Relaxed structures from a DFT study of the reaction W(NtBu)2(NMe2)2 → W(NtBu)2(NMe2)* + NMe2* (dissociative adsorption) on bare TiN(100)

They can include metastable forms and reference structures, such as a clean host or a free molecule. Learned potentials proposed many of the starting structures, and made any amorphous part.

A slab (C12H30N56Ti52W), relaxed in r2SCAN+rVV10 with the first 52 atoms held:
151
Lattice="10.77 0 0 0 10.77 0 0 0 27.5" pbc="T T F"
N 0 0 6
Ti 2.071 0.414 6
N 4.142 0.828 6
Ti 6.213 1.243 6
N 8.285 1.657 6
Ti 10.356 2.071 6
N 1.657 2.485 6
Ti 3.728 2.9 6
N 5.799 3.314 6
Ti 7.87 3.728 6
N 9.941 4.142 6
Ti 1.243 4.557 6
N 3.314 4.971 6
Ti 5.385 5.385 6
N 7.456 5.799 6
Ti 9.527 6.213 6
N 0.828 6.628 6
Ti 2.9 7.042 6
N 4.971 7.456 6
Ti 7.042 7.87 6
N 9.113 8.285 6
Ti 0.414 8.699 6
N 2.485 9.113 6
Ti 4.557 9.527 6
N 6.628 9.941 6
Ti 8.699 10.356 6
Ti 0 0 8.112
N 2.071 0.414 8.112
Ti 4.142 0.828 8.112
N 6.213 1.243 8.112
Ti 8.285 1.657 8.112
N 10.356 2.071 8.112
Ti 1.657 2.485 8.112
N 3.728 2.9 8.112
Ti 5.799 3.314 8.112
N 7.87 3.728 8.112
Ti 9.941 4.142 8.112
N 1.243 4.557 8.112
Ti 3.314 4.971 8.112
N 5.385 5.385 8.112
Ti 7.456 5.799 8.112
N 9.527 6.213 8.112
Ti 0.828 6.628 8.112
N 2.9 7.042 8.112
Ti 4.971 7.456 8.112
N 7.042 7.87 8.112
Ti 9.113 8.285 8.112
N 0.414 8.699 8.112
Ti 2.485 9.113 8.112
N 4.557 9.527 8.112
Ti 6.628 9.941 8.112
N 8.699 10.356 8.112
N 10.766 0.004 10.235
Ti 2.071 0.413 10.217
N 4.141 0.831 10.232
Ti 6.205 1.281 10.228
N 8.278 1.662 10.237
Ti 10.334 2.11 10.233
N 1.656 2.491 10.241
Ti 3.75 2.902 10.217
Ti 7.853 3.736 10.241
Ti 1.223 4.578 10.233
N 3.31 4.97 10.236
Ti 5.395 5.352 10.22
N 0.833 6.626 10.248
Ti 2.889 7.041 10.217
N 4.972 7.45 10.243
Ti 7.051 7.855 10.217
Ti 0.413 8.668 10.223
N 2.485 9.114 10.231
Ti 4.559 9.537 10.226
N 6.625 9.948 10.238
Ti 8.692 10.361 10.218
N 5.797 3.317 10.261
N 9.934 4.135 10.261
N 7.467 5.799 10.282
N 9.113 8.277 10.257
Ti 9.543 6.185 10.36
Ti 0.009 0.008 12.214
Ti 4.135 0.829 12.231
Ti 8.274 1.647 12.248
Ti 1.652 2.474 12.222
Ti 3.324 4.967 12.22
Ti 4.969 7.472 12.226
Ti 2.495 9.129 12.222
Ti 6.612 9.936 12.228
N 3.7 2.895 12.322
N 7.84 3.713 12.322
Ti 7.409 5.796 12.33
Ti 9.083 8.363 12.261
N 0.413 8.721 12.342
N 2.069 0.416 12.39
N 6.205 1.232 12.354
N 10.365 2.038 12.355
Ti 9.948 4.087 12.434
N 1.257 4.544 12.356
N 5.38 5.395 12.385
N 9.553 6.208 12.393
Ti 0.869 6.662 12.397
N 2.917 7.053 12.358
N 7.027 7.887 12.356
N 4.555 9.531 12.394
N 8.694 10.357 12.39
Ti 5.781 3.297 12.552
H 9.068 1.446 14.448
N 5.572 3.189 14.508
W 9.533 6.059 14.467
N 0.8 6.739 14.549
H 4.932 1.19 14.601
N 9.758 4.211 14.591
H 0.614 2.11 14.812
H 1.683 4.835 14.761
H 0.239 8.764 14.823
H 7.697 2.529 14.912
H 6.693 8.598 14.932
H 6.429 5.041 14.989
H 1.979 8.432 15
C 4.809 2.144 15.136
H 2.745 6.217 15.146
C 8.647 2.091 15.232
H 3.728 2.373 15.184
C 1.723 5.817 15.225
C 0.965 8.045 15.197
H 8.168 9.54 15.217
C 5.702 4.325 15.382
H 4.746 4.865 15.524
C 9.67 3.17 15.62
N 8.665 6.943 15.739
C 7.352 9 15.707
C 0.277 2.509 15.773
H 8.453 1.432 16.083
H 1.018 3.218 16.144
H 5.147 1.959 16.168
H 1.482 5.718 16.293
H 0.849 7.951 16.284
H 6.787 9.704 16.324
H 6.044 4.025 16.385
H 0.215 1.677 16.48
H 6.047 6.742 16.466
C 7.907 7.85 16.559
H 8.271 4.233 16.888
C 9.259 3.778 16.964
C 6.745 7.104 17.222
H 9.649 8.984 17.181
H 9.963 4.559 17.26
C 8.838 8.416 17.639
H 9.238 3.009 17.74
H 7.114 6.249 17.791
H 6.205 7.768 17.901
H 9.273 7.604 18.226
H 8.285 9.077 18.31

A slab (C12H30N56Ti52W), relaxed in r2SCAN+rVV10 with the first 52 atoms held:
151
Lattice="10.77 0 0 0 10.77 0 0 0 27.5" pbc="T T F"
N 0 0 6
Ti 2.071 0.414 6
N 4.142 0.828 6
Ti 6.214 1.243 6
N 8.285 1.657 6
Ti 10.356 2.071 6
N 1.657 2.485 6
Ti 3.728 2.9 6
N 5.799 3.314 6
Ti 7.87 3.728 6
N 9.942 4.142 6
Ti 1.243 4.557 6
N 3.314 4.971 6
Ti 5.385 5.385 6
N 7.456 5.799 6
Ti 9.527 6.214 6
N 0.828 6.628 6
Ti 2.9 7.042 6
N 4.971 7.456 6
Ti 7.042 7.87 6
N 9.113 8.285 6
Ti 0.414 8.699 6
N 2.485 9.113 6
Ti 4.557 9.527 6
N 6.628 9.942 6
Ti 8.699 10.356 6
Ti 0 0 8.112
N 2.071 0.414 8.112
Ti 4.142 0.828 8.112
N 6.214 1.243 8.112
Ti 8.285 1.657 8.112
N 10.356 2.071 8.112
Ti 1.657 2.485 8.112
N 3.728 2.9 8.112
Ti 5.799 3.314 8.112
N 7.87 3.728 8.112
Ti 9.942 4.142 8.112
N 1.243 4.557 8.112
Ti 3.314 4.971 8.112
N 5.385 5.385 8.112
Ti 7.456 5.799 8.112
N 9.527 6.214 8.112
Ti 0.828 6.628 8.112
N 2.9 7.042 8.112
Ti 4.971 7.456 8.112
N 7.042 7.87 8.112
Ti 9.113 8.285 8.112
N 0.414 8.699 8.112
Ti 2.485 9.113 8.112
N 4.557 9.527 8.112
Ti 6.628 9.942 8.112
N 8.699 10.356 8.112
Ti 2.076 0.414 10.23
N 4.144 0.825 10.232
Ti 6.205 1.265 10.209
N 8.284 1.658 10.229
Ti 10.353 2.082 10.214
N 1.663 2.492 10.244
Ti 3.759 2.914 10.221
Ti 7.828 3.73 10.218
N 9.94 4.146 10.241
Ti 1.267 4.586 10.228
N 7.456 5.797 10.245
Ti 9.561 6.223 10.237
Ti 7.02 7.85 10.237
N 9.109 8.281 10.233
Ti 0.421 8.673 10.206
N 2.489 9.109 10.242
Ti 4.563 9.499 10.233
N 6.627 9.938 10.238
Ti 8.697 10.346 10.227
N 0 10.769 10.23
N 5.798 3.315 10.266
N 3.313 4.975 10.27
Ti 5.359 5.38 10.258
N 0.831 6.631 10.26
Ti 2.898 7.03 10.316
N 4.968 7.446 10.264
Ti 10.755 0.015 12.215
Ti 4.154 0.833 12.221
Ti 8.299 1.651 12.216
Ti 1.638 2.45 12.234
Ti 9.956 4.144 12.225
Ti 7.453 5.796 12.229
Ti 9.116 8.293 12.242
Ti 2.464 9.188 12.234
Ti 6.639 9.935 12.225
N 6.227 1.215 12.292
N 7.883 3.726 12.334
N 1.21 4.517 12.321
N 0.403 8.735 12.289
N 2.065 0.418 12.409
N 10.352 2.075 12.383
N 3.729 2.881 12.397
Ti 3.308 4.891 12.372
N 5.417 5.359 12.362
N 9.519 6.206 12.376
N 2.899 7.059 12.403
Ti 4.978 7.477 12.418
N 7.05 7.875 12.383
N 4.558 9.543 12.356
N 8.701 10.363 12.385
Ti 0.822 6.657 12.506
Ti 5.834 3.284 12.564
H 9.091 7.694 14.412
N 6.069 2.935 14.523
W 2.92 6.469 14.525
N 1.065 6.982 14.481
H 4.58 1.445 14.644
N 4.76 7.518 14.639
H 10.185 9.088 14.768
H 6.244 0.852 14.874
H 7.652 4.263 14.927
H 5.774 5.68 14.9
H 3.947 9.456 14.892
H 8.112 2.559 15.012
H 9.646 5.482 14.994
C 5.56 1.702 15.069
H 6.798 7.137 15.061
H 3.058 2.866 15.242
C 7.288 3.277 15.218
C 9.759 8.16 15.152
H 5.686 9.338 15.196
C 5.81 6.703 15.275
C 4.724 8.816 15.312
C 0.09 7.17 15.562
H 1.444 3.196 15.89
N 3.017 5.381 15.906
C 10.203 5.821 15.872
H 9.124 8.401 16.008
H 0.196 5.079 16.099
H 5.417 1.759 16.157
C 2.493 3.048 16.158
H 7.149 3.275 16.31
H 5.116 3.926 16.416
H 5.671 6.672 16.362
H 4.534 8.69 16.386
H 1.189 8.734 16.575
H 9.508 5.894 16.715
H 2.568 2.173 16.809
C 0.77 7.75 16.807
C 3.044 4.301 16.851
H 1.581 7.105 17.136
C 4.493 4.079 17.294
H 0.05 7.865 17.621
H 4.855 4.955 17.837
H 1.156 4.773 17.856
H 4.567 3.212 17.956
C 2.208 4.629 18.096
H 2.581 5.537 18.573
H 2.286 3.809 18.814
